DFT results

Q: What does rev-vdW-DF2//r2SCAN+rVV10 give for the reaction Sc* + 3 F* + HCl(g) → Sc vacancy + ScF2Cl(g) + HF(g) at a top Sc atom (originally bonded to 5 F) on five-coordinate site of ScF₃(100) (1.62 nm² surface cell) (remark: r2SCAN+rVV10 missed its lab check on which materials etch; the vacancy's form may be peculiar to r2SCAN+rVV10)?
A: The overall reaction energy per atom removed is 5.20 eV.

Task: estimate the ωB97M-V//r2SCAN+rVV10 result for the reaction Ga* + 3 F* + 2 CH4(g) → GaF(CH3)2(g) + 2 HF(g) at the added Ga atom (originally bonded to 6 F) on GaF3(01-12) with one added GaF3 unit (2.01 nm² cell) (remark: r2SCAN+rVV10 missed its lab check on which materials etch).
Answer: overall reaction energy per atom removed 4.28 eV